First-principles data

YPd2Al3 [P6/mmm], (10-10) plane strained biaxially by +1.5%
functional: HISS
lowest ω_opt(Γ) (< 0 if imaginary): 125.3 cm-1

Co2Si (dicobalt silicide) [Fm-3m], (001) plane strained biaxially by +2%
functional: HSE06
lowest ω_opt(Γ) (< 0 if imaginary): 284.1 cm-1

TiPt5P [P4/mmm]
functional: HSE06
lowest ω_opt(Γ) (< 0 if imaginary): 71.68 cm-1

Ti3Ru4Cu [Pmmm]
functional: PBEsol
lowest ω_opt(Γ) (< 0 if imaginary): 80.55 cm-1
electron-phonon coupling parameter: 0.422
electronic mean free path at T = 300 K: 6.013 nm